{"compound": "Ti4V2Au5C5", "space_group": "P63/mmc", "method": "r2SCAN meta-GGA", "net magnetization [Bohr magnetons per atom]": 0.00}
{"compound": "Ac2Zr2O7", "space_group": "P21", "method": "HSE06 hybrid DFT", "computed VBM–CBM gap [eV]": 5.65}
{"compound": "Ni4Zn3Sn", "space_group": "Pmmn", "method": "r2SCAN meta-GGA", "cell volume per atom [Å³ per atom]": 12.5}
{"compound": "CoPtH", "space_group": "P4/mmm", "method": "r2SCAN meta-GGA", "heat of formation [eV/atom]": 0.04}
{"compound": "Cu6GaO8", "space_group": "Immm", "method": "r²SCAN+U+rVV10", "remark": "the magnetic order is undecided", "net magnetization [Bohr magnetons per atom]": 0.07}
{"compound": "Ba2ZnWO6 (barium zinc tungstate)", "space_group": "R-3m", "method": "r²SCAN+rVV10", "net magnetization [Bohr magnetons per atom]": 0.00}
{"compound": "LuHfN2", "space_group": "R-3m", "system": "(10-14) surface", "method": "r2SCAN meta-GGA", "surface energy γ [J m⁻²]": 1.53}
{"compound": "Ga3Mo2S7", "space_group": "P-6", "system": "(0001) surface", "method": "band alignment in G0W0 (on r²SCAN's bands)", "ionisation energy of the most stable surface (G₀W₀) [eV]": 6.31, "EA (G0W0) [eV]": 4.25}
{"compound": "Bi2NiO6", "space_group": "P42/mnm", "method": "r²SCAN+U", "incompressibility [GPa]": 154}
{"compound": "tetragonal thallium indium ditelluride", "space_group": "I4/mcm", "system": "neutral In vacancy, under indium-rich conditions", "method": "r2SCAN meta-GGA", "ΔE_f [eV]": 3.00}
{"compound": "Mn2FeN3", "space_group": "P-3m1", "method": "r2SCAN meta-GGA", "density [g cm⁻³]": 5.44, "energy above the convex hull of competing phases [meV/atom]": 46, "crystal binding energy relative to isolated atoms [eV/atom]": 4.64, "density of states at the Fermi level [per eV per atom]": 0.19}
{"compound": "MgGa2SiP4 (001)", "space_group": "I-42m", "method": "r2SCAN meta-GGA", "surface energy γ [J m⁻²]": 1.10}
{"compound": "(H3O)Ti2O3(HF)F3·2H2O", "space_group": "P-1", "system": "(001) surface", "method": "r²SCAN+rVV10", "ionisation potential from a semi-local functional [eV]": 8.86, "depth of the conduction band minimum below the vacuum level in semilocal DFT [eV]": 6.39}
{"compound": "Zr2Ag2Al (211)", "space_group": "P4/mbm", "method": "r2SCAN meta-GGA", "E_vac − E_F [eV]": 4.07}
{"compound": "Al8Mo11ReN24", "space_group": "C2", "method": "r2SCAN meta-GGA", "cell volume per atom [Å³ per atom]": 9.7}
{"compound": "Sr4GeTe2", "space_group": "I-42d", "system": "neutral Te vacancy", "method": "r²SCAN+rVV10", "vacancy-induced change in total magnetic moment [Bohr magnetons]": 0.00}